formula, space group, theory, result
ordered BaGa₂.₅Al₁.₅, Ibam, r²SCAN, imaginary part of the interband dielectric function at 3 eV 19; imaginary part of the interband dielectric function at 5 eV 4.8
LaRh2Zn9, I41/amd, r²SCAN, imaginary part of the interband dielectric function at 0.5 eV 110; imaginary part of the interband dielectric function at 0.75 eV 67; imaginary part of the interband dielectric function at 1 eV 45; imaginary part of the interband dielectric function at 1.25 eV 31; imaginary part of the interband dielectric function at 1.5 eV 26; imaginary part of the interband dielectric function at 2 eV 19
La3Rh2(CN)2N, I4/mmm, r²SCAN, imaginary part of the interband dielectric function at 0.5 eV 7.7; imaginary part of the interband dielectric function at 0.75 eV 9.2; imaginary part of the interband dielectric function at 1 eV 14; imaginary part of the interband dielectric function at 1.25 eV 9.0; imaginary part of the interband dielectric function at 1.5 eV 6.8; imaginary part of the interband dielectric function at 2 eV 5.8
YCu2GaAl, P4/nmm, r²SCAN, imaginary part of the interband dielectric function at 3 eV 9.2; imaginary part of the interband dielectric function at 5 eV 8.5
NiTi6N4, Cmcm, r²SCAN, imaginary part of the interband dielectric function at 3 eV 11; imaginary part of the interband dielectric function at 5 eV 8.3
Sr₃Ga₅, Cmcm, r²SCAN, imaginary part of the interband dielectric function at 0.5 eV 29; imaginary part of the interband dielectric function at 0.75 eV 22; imaginary part of the interband dielectric function at 1 eV 19; imaginary part of the interband dielectric function at 1.25 eV 22; imaginary part of the interband dielectric function at 1.5 eV 23; imaginary part of the interband dielectric function at 2 eV 25
Cs₄TlPb₃F₁₂, Im3̄m, r²SCAN, imaginary part of the interband dielectric function at 3 eV 0.05; imaginary part of the interband dielectric function at 5 eV 3.4
YMgAg, Pnma, r²SCAN, imaginary part of the interband dielectric function at 3 eV 6.2; imaginary part of the interband dielectric function at 5 eV 5.1
RhGaSn, F4̄3m, r²SCAN, imaginary part of the interband dielectric function at 0.5 eV 26; imaginary part of the interband dielectric function at 0.75 eV 20; imaginary part of the interband dielectric function at 1 eV 10; imaginary part of the interband dielectric function at 1.25 eV 6.2; imaginary part of the interband dielectric function at 1.5 eV 5.4; imaginary part of the interband dielectric function at 2 eV 6.6
Sr₂Pd₆GaP, R3̄m, r²SCAN, imaginary part of the interband dielectric function at 3 eV 11; imaginary part of the interband dielectric function at 5 eV 4.6
RhIrPt, P3m1, r²SCAN, imaginary part of the interband dielectric function at 3 eV 15; imaginary part of the interband dielectric function at 5 eV 4.2
La₃Au₈Sn₃, Immm, r²SCAN, imaginary part of the interband dielectric function at 3 eV 9.9; imaginary part of the interband dielectric function at 5 eV 6.4
MgZrZnIn, Pmmm, r²SCAN, imaginary part of the interband dielectric function at 3 eV 15; imaginary part of the interband dielectric function at 5 eV 13
YMgIn, P6₃/mmc, r²SCAN, imaginary part of the interband dielectric function at 3 eV 15; imaginary part of the interband dielectric function at 5 eV 6.1
Sr₄Pd₂In₃, C2/m, r²SCAN, imaginary part of the interband dielectric function at 3 eV 5.6; imaginary part of the interband dielectric function at 5 eV 3.4
LaPt₂GaGe, P4/nmm, r²SCAN, imaginary part of the interband dielectric function at 0.5 eV 84; imaginary part of the interband dielectric function at 0.75 eV 54; imaginary part of the interband dielectric function at 1 eV 30; imaginary part of the interband dielectric function at 1.25 eV 17; imaginary part of the interband dielectric function at 1.5 eV 14; imaginary part of the interband dielectric function at 2 eV 12